Task: estimate the HSE06-D3(BJ)//r2SCAN+rVV10 with a ωB97M-V cluster correction result for the etch step (*O)3SiF + CF2(g) → (*O)2SiF-CF2-*O (CF2 inserting into the Si-O back bond) on amorphous SiO2 with a surface OH density of 4.1 nm⁻² (initial-state d(Si–F) = 1.58 Å, d(Si–O) = 1.60, 1.61, 1.63 Å, broken bond 1.60 Å, 1.45 nm² surface cell) (remark: not checked against measurements; one patch of a glass that a learned potential made; one site of one small amorphous model; the reference surface relaxed to a lower form; the surface is metastable, as it has a lower form).
Answer: ΔE_ads prior to reaction (< 0 when bound) -0.13 eV and product energy relative to the separated reactants -0.19 eV